DFT results

## Rb<sub>2</sub>PtI<sub>2</sub>Br<sub>4</sub> (space group I4/mmm, tetragonal)
r²SCAN+rVV10 shifted to the HSE06 gap results
refractive index in the long-wavelength limit: 2.23
high-frequency dielectric constant ε<sub>∞</sub>: 4.98
refractive index at a wavelength of 589 nm: 2.68
optical birefringence (λ → ∞): 0.206
birefringence value (Δn) at λ = 589 nm: 0.522
direct optical absorption onset E<sub>onset</sub> at 1 μm⁻¹: 2.13 eV